DFT results

At the DFT (r2SCAN) level, LaTaN3 in Cm shows a closest N–N contact distance of 1.47 Å, a nearest-neighbour bond length d(Ta–N) of 1.86 Å and a nearest-neighbour bond length d(La–N) of 2.41 Å.
According to r2SCAN+rVV10, Y2SeBr2 in R-3m has a nearest-neighbour bond length d(Y–Se) of 2.79 Å and a nearest-neighbour bond length d(Y–Br) of 2.94 Å.
At the DFT (r2SCAN) level, Ba3CuTi2O8 in C2/m shows a nearest-neighbour bond length d(Ti–O) of 1.77 Å, a nearest-neighbour bond length d(Cu–O) of 1.92 Å and a nearest-neighbour bond length d(Ba–O) of 2.48 Å.
According to DFT (r2SCAN), Sc5RhIr4 in P4/mmm has a nearest-neighbour bond length d(Sc–Ir) of 2.78 Å and a nearest-neighbour bond length d(Sc–Rh) of 2.78 Å.
According to DFT (r2SCAN), TlTa(PO4)2 in C2/m has a nearest-neighbour bond length d(P–O) of 1.48 Å, a nearest-neighbour bond length d(Ta–O) of 1.94 Å and a nearest-neighbour bond length d(Tl–O) of 2.98 Å.
At the DFT (r2SCAN) level, Zn2In3Ga9 in Immm shows a closest Ga–Ga contact distance of 2.58 Å, a nearest-neighbour bond length d(Zn–Ga) of 2.68 Å and a nearest-neighbour bond length d(In–Ga) of 3.07 Å.
According to DFT (r2SCAN), ZrNi6Zn6 in Immm has a nearest-neighbour bond length d(Ni–Zn) of 2.41 Å, a closest Ni–Ni contact distance of 2.42 Å and a nearest-neighbour bond length d(Zr–Zn) of 2.77 Å.
According to r2SCAN+rVV10, CoPtS4 in P2/m has a nearest-neighbour bond length d(Co–S) of 2.25 Å and a nearest-neighbour bond length d(Pt–S) of 2.37 Å.
At the DFT (r2SCAN) level, Y2ScIn2 in Immm shows a nearest-neighbour bond length d(Sc–In) of 2.92 Å and a nearest-neighbour bond length d(Y–In) of 3.27 Å.
At the DFT (r2SCAN) level, La2Rh3In in R-3m shows a nearest-neighbour bond length d(Rh–In) of 2.67 Å and a nearest-neighbour bond length d(La–Rh) of 2.97 Å.
At the DFT (r2SCAN) level, Y2Ni3IrGe4 in P-4m2 shows a nearest-neighbour bond length d(Ni–Ge) of 2.32 Å, a nearest-neighbour bond length d(Ir–Ge) of 2.45 Å and a nearest-neighbour bond length d(Y–Ge) of 3.09 Å.
At the DFT (r2SCAN) level, Ba2Pd6GeBi in C2/m shows a nearest-neighbour bond length d(Pd–Ge) of 2.47 Å, a nearest-neighbour bond length d(Pd–Bi) of 2.73 Å and a nearest-neighbour bond length d(Ba–Pd) of 3.24 Å.
At the DFT (r2SCAN) level, pyrite-type CoTe2 shows a nearest-neighbour bond length d(Co–Te) of 2.63 Å.
According to DFT (r2SCAN), Rb2Zn3(P2O7)2 in P2_1 has a nearest-neighbour bond length d(P–O) of 1.51 Å, a nearest-neighbour bond length d(Zn–O) of 1.92 Å and a nearest-neighbour bond length d(Rb–O) of 2.87 Å.
According to DFT (r2SCAN), SrRuIr2Ga4 in R-3m has a nearest-neighbour bond length d(Ir–Ga) of 2.52 Å, a nearest-neighbour bond length d(Ru–Ga) of 2.52 Å and a nearest-neighbour bond length d(Sr–Ga) of 3.20 Å.
At the DFT (r2SCAN) level, Au5Al2 in C2/c shows a nearest-neighbour bond length d(Au–Al) of 2.61 Å.
At the DFT (r2SCAN) level, RhCuZn4 in Cmcm shows a closest Zn–Zn contact distance of 2.57 Å, a nearest-neighbour bond length d(Rh–Zn) of 2.59 Å and a nearest-neighbour bond length d(Cu–Zn) of 2.60 Å.
According to r2SCAN+rVV10, Ca2Sn2Bi3 in C2/m has a closest Sn–Sn contact distance of 2.89 Å, a nearest-neighbour bond length d(Sn–Bi) of 2.91 Å and a nearest-neighbour bond length d(Ca–Bi) of 3.30 Å.
According to DFT (r2SCAN), VRhGe in Pnma has a nearest-neighbour bond length d(Rh–Ge) of 2.44 Å and a nearest-neighbour bond length d(V–Ge) of 2.65 Å.
At the r2SCAN+U+rVV10 level, WTeCl9 in P-1 shows a nearest-neighbour bond length d(W–Cl) of 2.26 Å and a nearest-neighbour bond length d(Te–Cl) of 2.31 Å.
According to r2SCAN+rVV10, Sr2EuI6 in C2/m has a nearest-neighbour bond length d(Eu–I) of 3.25 Å and a nearest-neighbour bond length d(Sr–I) of 3.28 Å.
According to r2SCAN+rVV10, Ca3GeCl8 in R-3m has a nearest-neighbour bond length d(Ge–Cl) of 2.69 Å and a nearest-neighbour bond length d(Ca–Cl) of 2.72 Å.
At the DFT (r2SCAN) level, BaRh2Zn2 in Fddd shows a nearest-neighbour bond length d(Rh–Zn) of 2.45 Å and a nearest-neighbour bond length d(Ba–Rh) of 3.23 Å.
At the DFT (r2SCAN) level, Rh2MnPb in Fm-3m shows a nearest-neighbour bond length d(Rh–Mn) of 2.75 Å and a nearest-neighbour bond length d(Rh–Pb) of 2.75 Å.
At the DFT (r2SCAN) level, Mg2Rh5B2P in P4/mbm shows a nearest-neighbour bond length d(Rh–B) of 2.16 Å, a nearest-neighbour bond length d(Rh–P) of 2.50 Å and a nearest-neighbour bond length d(Mg–B) of 2.61 Å.
At the r2SCAN+rVV10 level, SrAgBi2 in P4/nmm shows a nearest-neighbour bond length d(Ag–Bi) of 2.92 Å, a closest Bi–Bi contact distance of 3.31 Å and a nearest-neighbour bond length d(Sr–Bi) of 3.41 Å.
According to DFT (r2SCAN), Sr(BrO3)2 in Cc has a nearest-neighbour bond length d(Br–O) of 1.65 Å and a nearest-neighbour bond length d(Sr–O) of 2.52 Å.
At the r2SCAN+U level, RbCeCu2F8 in I422 shows a nearest-neighbour bond length d(Cu–F) of 1.90 Å, a nearest-neighbour bond length d(Ce–F) of 2.38 Å and a nearest-neighbour bond length d(Rb–F) of 2.78 Å.
According to r2SCAN+rVV10, PaHTeSe in R3m has a nearest-neighbour bond length d(Pa–H) of 2.28 Å, a nearest-neighbour bond length d(Pa–Se) of 2.85 Å and a nearest-neighbour bond length d(H–Te) of 3.01 Å.
According to DFT (r2SCAN), TlCu6S4 in I4/mmm has a nearest-neighbour bond length d(Cu–S) of 2.27 Å and a nearest-neighbour bond length d(Tl–S) of 3.39 Å.
At the r2SCAN+rVV10 level, Li2Pb2US6 in C2/m shows a nearest-neighbour bond length d(U–S) of 2.52 Å, a nearest-neighbour bond length d(Li–S) of 2.53 Å and a nearest-neighbour bond length d(Pb–S) of 2.83 Å.
At the r2SCAN+rVV10 level, BiPdTe in Pmn2_1 shows a nearest-neighbour bond length d(Pd–Te) of 2.70 Å and a nearest-neighbour bond length d(Bi–Pd) of 2.76 Å.